DFT results

| Compound | Case | Method | Remark | Result |
|---|---|---|---|---|
| fluorinated m-HfO2(-111) with 18.3 F/nm² | ligand transfer F* + HI → I* + HF, which hands I to a top Hf atom (originally bonded to 5 F and 3 O), 1.31 nm² cell | r²SCAN+rVV10 | this method missed its lab check on barriers; a lower path may exist; the starting site has a lower form; the surface is metastable, as it has a lower form | energy barrier from the adsorbed state 0.96 eV; transition-state energy relative to the separated reactants 0.58 eV; Ea,rev (from the adsorbed products) 0.37 eV; overall activation energy with desorption included, taken as the largest climb from any state to a later one 1.03 eV |
| hydroxylated α-Al2O3(0001) with 15.3 bridging OH/nm² | reaction O-H* + AlMe3 → O-AlMe2* + CH4 (first ligand exchange), 1.37 nm² cell | ωB97M-V//r²SCAN+rVV10 | r2SCAN+rVV10 missed its lab check on barriers | energy barrier measured from the adsorbed state 0.96 eV; transition-state energy relative to the separated reactants -0.75 eV; activation energy of the reverse reaction starting from the adsorbed products 2.03 eV |
| hydrogen-passivated germanium (110) surface | reaction SiH2(g) + H* → SiH3* (insertion in a surface bond) at a surface Ge atom, 1.36 nm² cell | r²SCAN+rVV10 | not checked against measurements; no saddle was found | activation barrier from the start of the path 0.00 eV |
| methylated amorphous SiO2 as a model for SiOCH, with 2.8 Si–CH3 nm⁻² and 1.4 OH nm⁻² | reaction C6H15OSi* + H* → C6H16OSi at a full inhibitor layer of (tert-butyl)(dimethylamino)dimethylsilane (bound by SiMe2(tBu)(NMe2) + H* → SiC6H15* + C2H7N; 0.7 per nm²), 1.45 nm² cell | optB88-vdW//r²SCAN+rVV10 | r2SCAN+rVV10 missed its lab check on layers' densities and losses; from a constrained structure, not a true saddle; one patch of a glass that a learned potential made; the products lie above the transition state; the saddle may be that of another motion; the slab may have a lower form | Ea 5.40 eV |